Computed values

- non-crystalline SiO2 with 4.1 surface OH per nm², reaction O-H* + SiMe3Cl → O-SiMe2Cl* + CH4 (first ligand exchange), surface cell area 1.45 nm²: transition-state theory on HSE06-D3(BJ)//r2SCAN+rVV10 (remark: r2SCAN+rVV10 missed its lab check on barriers; one patch of a glass that a learned potential made) log10 of the rate constant in s⁻¹ from the adsorbed state at 400 °C -3.7
- clean (100)-oriented TiN surface, O atom (bonded to C, and to Ti of the surface; O-C 1.17 Å, O-surface Ti 2.46 Å; one of 3 alike) of intact adsorbed Mo(CO)6, 0.86 nm⁻² coverage: RPBE ΔSCF on r2SCAN+rVV10 geometries (remark: not checked against measurements) O 1s XPS chemical shift (work function of the adsorbate-free surface added) from O bound to C in gas-phase molybdenum hexacarbonyl -3.71 eV
- W(110) surface with a cyclopentadienyl adlayer, 1.14 nm² surface supercell: RPBE//rev-vdW-DF2 (remark: not checked against measurements; lies above a mixture of thinner and denser layers in rev-vdW-DF2) average formation energy per adsorbate at a coverage of 2.6 nm⁻², relative to gas-phase CH4 and H2 5.54 eV
- alpha-GeSe, F at an interstitial site (F_i), chemical potentials referenced to the elemental phases: rev-vdW-DF2 with HSE06 band edges (remark: a lower state may be missing; not checked against measurements) formation energy (EF = Eg/2) -2.16 eV, defect charge state q (EF at midgap) 1 e
- cubic In2O3, H interstitial migration, path: the lowest for long-range travel, charge +1: r2SCAN (remark: not checked against measurements) migration energy ΔEm 0.81 eV, migration volume (positive if pressure raises the barrier) 1.5 Å^3, lowest slope of migration energy vs. tensile biaxial strain in the (001) plane among hop orientations -55 meV/%, highest slope of migration energy vs. tensile biaxial strain in the (001) plane among hop orientations 31 meV/%, smallest signed change in migration barrier per unit tensile strain over all orientations, uniaxial stress along [110] -37 meV/%, max. dE_m/dε over orientations (uniaxial stress ∥ [110], tensile ε > 0) 22 meV/%
- adsorbed Ir(CH2CHCH2)2 on Ir(111) with preadsorbed CH3C at 3.7 per nm², 1.61 nm² surface supercell: optB88-vdW//rev-vdW-DF2 (remark: the same calculation in rev-vdW-DF2 missed its lab check on clean surfaces; the clean surface's cell may differ in width) ΔE_ads relative to the clean surface (positive = weaker adsorption) 0.65 eV
- CdS (space group P63mc), inversion domain boundary of the type IDB* on (10-10): PBEsol on r2SCAN geometries (remark: not checked against measurements) fault energy per unit area 104 mJ/m²
- cobalt at the Σ3 (111) coherent twin boundary with a [1-10] tilt axis in fcc copper, substitutional solute on the Cu site, 3.01 atoms nm⁻²: r2SCAN + Landauer transport (remark: this method missed its lab check on pure metals' clean boundaries; the solute hardly binds there; the solute's site lies off the boundary plane; the functionals differ widely on the added resistance; what a magnetic solute adds depends strongly on the functional; may not be converged) RA_doped − RA_clean 0.0614 fΩ m², areal resistance 0.0866 fΩ m², ⟨R⟩, average electron reflection probability 8.81 %, specific Landauer conductance (per unit area) 1.017 ×10¹⁵ S/m²
- thermal ALD of Ru on Ru(0001) from Ru(Me-amd)2(CO)2, then O2, then H2, doses: 10 Pa for 2 s then 100 Pa for 10 s then 100 Pa for 10 s, with 5 s purges, Me-amd: N,N'-dimethylacetamidinate: a mean-field microkinetic model on optB88-vdW//rev-vdW-DF2 (worse than guessing on published processes) (remark: this model missed its lab check; the model has no sink for the precursor's carbon, so any that stays limits growth; no growth of Ru, with solid RuO2 favoured; that may be false, as this functional puts deposition too far uphill) net Ru GPC at 100 °C 0.00 atoms/nm²
- gas-phase ion-pair formation e⁻ + C6F14 → n-C3F7⁺ + n-C3F7⁻ + e⁻, parent molecule: perfluorohexane: B2GP-PLYP-D3(BJ)//ωB97X-D3(BJ) (remark: not checked against measurements) 0 K thermochemical limit for the reaction 10.75 eV
- isolated neutral Li–Cr atom pair, lowest-energy electronic solution found, interaction potential in units of the bare nucleus–nucleus Coulomb energy: scalar-relativistic r2SCAN (remark: not checked against measurements) screening function of the repulsive pair potential at 0.07 Å 0.615, screening function of the repulsive pair potential at 0.1 Å 0.519, screening function of the repulsive pair potential at 0.125 Å 0.457, screening function of the repulsive pair potential at 0.15 Å 0.407, screening function of the repulsive pair potential at 0.2 Å 0.324, screening function of the repulsive pair potential at 0.25 Å 0.257
- a-InGaZnO (In:Ga:Zn = 1:1:2), O atom (bonded to 1 In, 1 Ga and 1 Zn at 1.96 to 2.14 Å), defect-free quenched configuration #3: r2SCAN with semicore states (remark: such values missed their lab check; a learned potential made the glass) oxygen-17 quadrupolar coupling C_Q 4.50 MHz
- non-crystalline Ta2O5 with 4.7 surface OH groups per square nanometer, reaction [C4H9O3P]H* + HfCl4 → [C4H9O3P]HfCl3* + HCl at a full inhibitor layer of butylphosphonic acid (bound by BuPO3H2 + OH* → PC4H10O3* + H2O; 4.7 per nm²), less one molecule per cell,, 1.27 nm² surface unit cell: optB88-vdW//r2SCAN+rVV10 (remark: not checked against measurements; a chelated product may be lower; one patch of a glass that a learned potential made; the reference layer relaxed to a lower form; the slab has a lower form) net reaction energy with reactants and products at infinite separation -0.47 eV
- amorphous In-Ga-Zn oxide (In:Ga:Zn = 2:1:2), In atom (bonded to 5 O and 1 H; to 6 O without the defect; 2.30 Å from the defect) at an O vacancy holding two H (charge +2; as one H on metal and a hydroxyl; the missing O was bonded to 3 In and 1 Ga; nearest metals Ga at 1.8 Å, In at 2.3 Å, In at 2.5 Å, In at 2.5 Å and Ga at 3.6 Å): r2SCAN (remark: not checked against measurements; a learned potential made the glass; without the cell's charged background, about 0.2 eV higher per unit of positive charge; with the core hole its sign may differ) In 1s BE shift (initial state only) vs. mean In BE of the defect-free film 0.12 eV, In 1s binding energy shift without final-state effects, relative to the same atom in the absence of the defect 0.51 eV
- one Ni atom on a free-standing 1H-MoSe2 sheet with an O impurity on one Se site of the upper surface: rev-vdW-DF2 on r2SCAN+rVV10 geometries (remark: the same calculation in r2SCAN+rVV10 missed its lab check; the path crosses beside the opening) transition-state energy relative to the isolated atom, for passage through the sheet -1.78 eV, energy relative to an adatom on the pristine sheet at the transition state for passing through 1.23 eV
- interstitial hydrogen in amorphous gallium zinc oxide (Ga:Zn = 2:1), 168-atom cell, configuration 8, Fermi energy at the conduction band edge, ½H2 reference: r2SCAN (remark: a learned potential made the glass; the activation energy is too high, to judge by measurements) E_form,min + E_mig (long-range), charge +1 0.84 eV
- Si atom at an interstitial site inside a suspended 2H-WS2 monolayer: r2SCAN+rVV10 (remark: the same atoms are lower as another defect; not checked against measurements) formation energy when neutral (from diamond-structure Si) 5.13 eV
- Mg-doped antipolar orthorhombic Pbca HfO2 with 3.12% Mg on the cation sites and 1.56% charge-compensating O vacancies on the O sites, in-plane lattice fixed to the polar phase's (111) plane at -1% biaxial strain, most stable orientation of this phase, one Hf31MgO63 special quasirandom structure: r2SCAN (remark: not checked against measurements) total energy relative to the ferroelectric orthorhombic (Pca2_1) film -15.9 meV per formula unit
- aqueous-phase scission of the silicon–germanium bond in Si(GeH3)(OH)2-GeH3 (a molecular model for SiGe) by NH3, extra explicit waters: 3, etchant: 1 M, mechanism: associative: B3LYP-D4/C-PCM (remark: this method missed its lab check; ωB97M-V's barriers for Ge and SiGe are far above those from measured etch rates) free energy difference at 25 °C between the two points that fix the ωB97M-V barrier (upper minus lower) 63.2 kJ mol⁻¹
- h-BN (space group P63/mmc), Rh on B's site: G₀W₀@r2SCAN + r2SCAN+rVV10 relaxation energies (remark: less sure for a partly filled d or f shell; the host's gap may be too narrow; not converged with the cell's size; not checked against measurements) (0/+1) CTL above the VBM 1.69 eV, (−1/0) CTL above the VBM 4.02 eV, (−2/−1) CTL above the VBM 5.17 eV
- clean Mo(110) surface, O atom (bonded to C, and to 3 Mo of the surface) of intact adsorbed tBuCOOH, 0.89 nm⁻² coverage: PBEsol ΔSCF on r2SCAN+rVV10 geometries (remark: its lab check passed, but had no case like this) binding energy Eb of the oxygen 1s level with respect to the Fermi energy after calibration to one experimental line 532.03 eV
- a-InGaZnO4 at a low density of 4.75 g/cm³, O atom (bonded to 1 In, 2 Ga and 1 Zn; 3.12 Å from the defect) at an O vacancy holding one H (charge +1; as H on metal; the missing O was bonded to 1 In, 1 Ga and 2 Zn; nearest metals Zn at 1.7 Å, Zn at 1.9 Å, Ga at 2.2 Å, In at 2.5 Å and Zn at 3.1 Å): r2SCAN (remark: not checked against measurements; a learned potential made the glass; without the cell's charged background, about 0.2 eV higher per unit of positive charge; with the core hole its sign may differ) O 1s BE shift (initial state only) vs. mean O BE of the defect-free film 0.38 eV, O 1s binding energy shift without final-state effects, relative to the same atom in the absence of the defect 0.08 eV
- α-TeO2, O-site H (HO): HSE06 nearest-neighbor H-Te distance (charge state +1) 1.68 Å, off-center displacement of H (charge state +1) 0.37 Å, nearest-neighbor H-Te distance (charge state -1) 1.71 Å, off-center displacement of H (charge state -1) 1.00 Å
- reaction WCl4Br(g) + e⁻ → WCl4⁺(g) + Br(g) + 2e⁻: B2GP-PLYP-D3(BJ)//ωB97X-D3(BJ) (remark: not checked against measurements) 0 K thermochemical limit for the reaction 10.31 eV
- NH3* + Br* -> NH2* + HBr* step on the Al-terminated Al3Ta(110) slab: harmonic transition-state theory on r2SCAN+rVV10//rev-vdW-DF2 (remark: the same calculation in rev-vdW-DF2 missed its lab check on barriers; a lower minimum lies just before the saddle) log10 of the forward rate constant in s⁻¹ at 200 °C, per site at unit coverages -2.7, log10 of the forward rate constant in s⁻¹ at 300 °C, per site at unit coverages -0.2, log10 of the forward rate constant in s⁻¹ at 400 °C, per site at unit coverages 1.6
- amorphous Al2O3 with 7.2 OH per nm², reaction O-H* + MoO2Cl2 → O-MoO2Cl* + HCl at a full inhibitor layer of iodoethane (bound by EtI + H* → C2H5* + HI; 4.5 per nm²), less one molecule per cell,, 1.11 nm² cell, gas at 10 Pa: transition-state theory on ωB97M-V//r2SCAN+rVV10 (remark: not checked against measurements; one patch of a glass that a learned potential made; the slab has a lower form; with estimated vibrations) Ea(from adsorbed state, 400 °C) in the Arrhenius rate law 0.82 eV, common logarithm of the forward reaction rate coefficient (per second, from the adsorbed state) at 400 °C 6.9, log10(k_−1/s⁻¹) for the reverse step at 400 °C 9.1, log10 of the reaction probability at 400 °C -1.8
- gas-phase reaction GaMe3(thf) → GaMe3 + THF, thf: tetrahydrofuran: PBE0-D3(BJ) (remark: this method missed its lab check) reaction enthalpy for bond cleavage at 298 K 54.8 kJ mol⁻¹, ΔS of reaction at T = 298 K and p = 1 bar 164 J/(mol K)
- 16-formula-unit anatase TiO2 cell containing 1 Ba_Ti and 1 oxygen vacancy (V_O), lowest-energy configuration found, zero stress, space group P1: PBEsol (remark: not checked against measurements; the anatase cell is partly reconstructed) lowest zone-center optical phonon frequency of the 47-atom cell without LO-TO splitting 46 cm-1, highest optic-mode wavenumber at the Brillouin-zone centre (cell of 47 atoms, LO–TO splitting omitted) 887 cm-1
- β-Si3N4(0001) slab carrying 6.0 OH and 6.0 NH surface groups per nm², reaction O-H* + Ru(tmm)(CO)3 → O-Ru(CO)3(tmm·H)* (Ru(tmm)(CO)3 = tricarbonyl(trimethylenemethane)ruthenium) at a full inhibitor layer of bis(dimethylamino)dimethylsilane (bound by SiMe2(NMe2)2 + H* → SiC4H12N* + C2H7N; 2.0 per nm²), less one molecule per cell,, 1.50 nm² surface unit cell: optB88-vdW//r2SCAN+rVV10 (remark: not checked against measurements; the slab has a lower form) transition-state energy referenced to the reactants at infinite separation 0.46 eV, energy barrier with respect to the adsorbed state 1.38 eV, change in transition-state energy due to the inhibitor (inhibited − uninhibited, most favorable site on each) -0.22 eV, reaction energy before product desorption, relative to the separated reactants -0.70 eV
- reaction Ni(iPr-dad)2* → Ni(iPr-dad)* + iPr-dad* on Ni/Si-terminated NiSi(111), iPr-dad: 1,4-diisopropyl-1,4-diazabutadiene: r2SCAN+rVV10//rev-vdW-DF2 (remark: this method puts whole depositions too far uphill; the surface itself rearranges) energy change of the surface reaction, each species adsorbed on its own -4.84 eV
- 3C-SiC (space group F-43m), C-site vanadium, q = +3, V relaxed off-site to a vacancy–interstitial-like geometry, no electron–phonon scattering, defect density 1e20 cm⁻³, T = 300 K, relaxation time approximation: r2SCAN + T-matrix and Boltzmann transport (remark: this method missed its lab check on dopants that give free carriers; the defect's scattering is probably a little low; may not be converged in the phonon mesh) frequency at which the cumulative κL reaches 50% of its total 1.9 THz, phonon MFP at 50% thermal conductivity accumulation 4100 nm
- SiOCN glass (H atomic fraction 11%, model stoichiometry Si40O40N18C10H14), one HF molecule, most stable site in a single supercell, center 1.89 Å from the nearest unperturbed host atom, shortest guest–host distance d(H–O) = 1.56 Å, static: r2SCAN+rVV10 (remark: the glass is a bond-switching model; for the intact gas, which may also react with the glass) highest harmonic frequency of the guest (host atoms fixed) 3130 cm-1, 2nd largest harmonic wavenumber of the guest species with the host immobilized 950 cm-1, 3rd highest harmonic normal-mode frequency of the gas species with the glass network fixed 790 cm-1, 4th highest harmonic vibrational wavenumber of the guest in the rigid glass 230 cm-1, 5th highest harmonic vibrational wavenumber of the guest in the rigid glass 140 cm-1, 6th highest harmonic vibrational wavenumber of the guest in the rigid glass 50 cm-1